Task: estimate the PBE result for CSi2 (#164) (+1.5% [11-20] uniaxial strain).
Answer: electronic density of states near the Fermi level (within about 0.2 eV) 0.203 states/eV per atom

Task: estimate the PBE result for TiTaNbC3 (#107) (-0.5% [110] uniaxial strain).
Answer: electronic density of states near the Fermi level (within about 0.2 eV) 0.334 states/eV per atom, elastic strain energy 0.580 meV/atom and σ (uniaxial, tension positive) -3.146 GPa

Q: What does PBE give for Ce3Ga (#221) (P = 0.5 GPa)?
A: The electronic density of states near the Fermi level (within about 0.2 eV) is 2.923 states/eV per atom and the average v_F is 1.208 10⁵ m/s.

Q: What does PBE give for bcc elemental chromium?
A: The electronic density of states near the Fermi level (within about 0.2 eV) is 0.686 states/eV per atom, the average v_F is 5.231 10⁵ m/s, the Drude ħω_p (rms average over x, y and z) is 6.973 eV and the directionally averaged resistivity–mean free path product is 6.111 10⁻¹⁶ Ω m².

Task: estimate the WC result for NbSnS4 (#156) (same cell size and shape as TiSnS4).
Answer: electronic density of states near the Fermi level (within about 0.2 eV) 0.397 states/eV per atom

Task: estimate the rev-vdW-DF2 result for CoNbSe4 (P-6m2) (-1.5% biaxial strain in the (0001) plane, other dimensions held).
Answer: electronic density of states near the Fermi level (within about 0.2 eV) 0.719 states/eV per atom, elastic strain energy 5.751 meV/atom and avg. in-plane stress (+ = tension) -3.132 GPa

Q: What does PBE give for ordered CoNiGe0.5Si1.5 (#6)?
A: The electronic density of states near the Fermi level (within about 0.2 eV) is 0.340 states/eV per atom.

Q: What does r2SCAN give for ordered Mo0.4W0.6 (#12) (same cell size and shape as Nb2W3)?
A: The electronic density of states near the Fermi level (within about 0.2 eV) is 0.455 states/eV per atom.